Calculated properties

amorphous oxide of In and Ga in the atomic ratio 1:2, O atom (bonded to 3 Ga; 3.11 Å from the defect) at an O vacancy (charge 0; the missing O was bonded to 3 Ga; nearest metals Ga at 1.5 Å, Ga at 1.5 Å, Ga at 2.4 Å, Ga at 3.0 Å and Ga at 3.0 Å) by LAK on r2SCAN geometries (remark: such values missed their lab check; a learned potential made the glass) => NQCC C_Q for ¹⁷O 6.27 MHz
α-quartz SiO₂ (space group P3₂21), S on the O site adjacent to C on the O site, charge +1, spin 1/2, about C1 symmetry, nucleus: O with 2 Si at 1.61 to 1.62 Å, 2.69 Å from the atom with the most spin by HSE06 hybrid DFT => isotropic ¹⁷O HFCC -5.67 MHz, ¹⁷O dipolar hyperfine coupling T (A∥ = a_iso + 2T) -4.61 MHz, oxygen-17 quadrupole coupling constant (QCC) -5.03 MHz, quadrupole asymmetry parameter 0.30, spin-up minus spin-down electron count in the atom's Voronoi cell 0.025 electrons, s-orbital spin population in the atom's PAW sphere 0.001 electrons
amorphous oxide of In and Zn in the atomic ratio 2:1, O atom (of a hydroxyl; neighbours In at 2.25 Å (which has 6 O), In at 2.29 Å (6 O), In at 2.30 Å (6 O); H at 0.983 Å; 0.98 Å from the defect) at interstitial H (charge +1; as a hydroxyl; nearest metals Zn at 2.4 Å, In at 2.5 Å, In at 2.6 Å, In at 2.7 Å and Zn at 2.8 Å) by r2SCAN meta-GGA (remark: such values missed their lab check; a learned potential made the glass) => NQCC C_Q for ¹⁷O -5.15 MHz, η (EFG) 0.59
pristine bixbyite Y₂O₃(111) after O-to-S substitution at 4.6 sites per nm², reaction O(surface) + 1/2 S2(g) → S(surface) + 1/2 O2(g), periodic surface cell, 1.94 nm² in area by rev-vdW-DF2//r2SCAN+rVV10 (remark: not checked against measurements; a rebuilt layer, which a real surface needn't reach) => ΔE_r averaged over coverage from 0 to this value 1.78 eV
one In atom on free-standing graphene with a single C vacancy, at 4% biaxial tension, where it lands, in a periodic sheet of 71 atoms by r2SCAN+rVV10 => work function on the side with the atom 4.60 eV
ordinary bond between two As atoms in the near-interface region of Al₂O₃ on (001)-oriented, As-terminated GaAs, 1.5 Å into the GaAs from interface 2, the lower As-terminated (001) face of GaAs against Al2O3, total charge 0, reaction: among the atoms of As-As + H2, a step that breaks As-As, As-H, As-H, O-Al and Al-H and forms As-H, As-H and As-H by HISS (remark: one path at one site in one model; an end point may not be fully relaxed; not checked against measurements) => ΔE_rxn -0.31 eV
CO loss from adsorbed Rh(hfac)(CO)₂, Rh(hfac)(CO)₂* → Rh(hfac)(CO)* + CO*, on Rh(111) at an Si precoverage of 10.2 nm⁻², 1.57 nm² cell, hfac: hexafluoroacetylacetonate by rev-vdW-DF2 (remark: this method missed its lab check on clean surfaces' barriers; the barrier may be too high, as the path starts above the reactants' lowest state) => transition-state level on the energy profile, with the gas-phase reactant as zero -1.79 eV
Ru (space group P6₃/mmc), periodically ordered alloy containing 1 Al_Ru per 16 Ru lattice sites, neutral Ru₁₅Al supercell, space group P6̄m2, uniaxial tension along [0001], all other stress components relaxed by r2SCAN meta-GGA (remark: run without spin, though a magnetic state lies lower at the highest stress) => dilatation at 15% applied strain in tension 8.5 %, dilatation at 17.5% applied strain in tension 10.0 %
monoclinic ZrO₂, W on the Zr site, charge -1, spin 3/2, about C1 symmetry, nucleus: W with 6 O at 2.03 to 2.23 Å, part of the defect and with the most spin by PBEsol on HSE06 geometries (remark: transition-metal guests' couplings missed their lab check; the orbital term is left out, and may be large; the isotropic part lacks core polarization) => anisotropic ¹⁸³W hyperfine coupling constant b (A∥ = a + 2b) 1.80 MHz
Si, Sb on a lattice site adjacent to As on a lattice site, μ_tot(q = +1) = 1 μB, μ_tot(q = 0) = 0 μB by DD-r2SCAN (remark: it has rearranged away from the named sites; the pair isn't bound at some charges) => donor level (1+/0) above E_v 0.87 eV, donor ionization energy (1+/0) 0.28 eV
rearranged NH₂/NH-terminated amorphous Si₃N₄ after adsorption of 5.2 HF/nm², periodic surface cell, 1.16 nm² in area by r2SCAN+rVV10 (remark: a rebuilt layer, which a real surface needn't reach; from a provisional projection; one patch of a glass that a learned potential made; the starting surface has a lower form) => ⟨ICOHP⟩ of intact N–Si back bonds before modification (lifted surface N bearing 1 added H) -7.25 eV, post-modification average ICOHP of the intact back-bonds to Si from a raised surface N coordinated to 1 added H -8.68 eV
AbA-BcB-AbA-BcB-CaC-AbA-stacked 6L MoS₂, stacking written from the bottom layer up, anion sites capitalized by HSE06 on r2SCAN+rVV10 geometries (remark: not checked against measurements) => computed bandgap energy 1.5 eV
a Ga vacancy near the interface of pseudomorphic In0.5Ga0.5As on InP(001), 5.2 Å into the In0.5Ga0.5As from interface 1, at a site bonded to 4 As by HISS (remark: one site in one model; the defect moves or rebonds away from this site; a broken-symmetry spin state; the same calculation in HSE06 missed its lab check) => U_eff (q = -1) -0.09 eV
isolated In adatom on the clean, Ti-terminated TiN(111) surface by rev-vdW-DF2 (remark: the same calculation in r2SCAN+rVV10 missed its lab check on metal adatoms) => adatom adsorption energy E_ads (gas-phase atom as zero, negative if bound) -3.061 eV
reactant complex of the gas-phase oxygen transfer Rh(EtCp) + N2O → RhO(EtCp) + N2, triplet state by ωB97M-V//ωB97X-D3(BJ) (remark: not checked against measurements) => H_rel (298 K, separated reactants as zero) -60.8 kJ/mol
reaction Ir(cyclo[CCHCHCHCH])* → Ir* + cyclo[CCHCHCHCH]* on Si-terminated IrSi(011) (axes b < a < c) precovered with 15.3 Si per nm², slab area 1.57 × 10⁻¹⁴ cm² per cell by optB88-vdW//rev-vdW-DF2 (remark: this method puts whole depositions too far uphill; an adsorbed state may be short-lived; the surface itself rearranges; the layer is metastable) => reaction energy with each species adsorbed separately -0.53 eV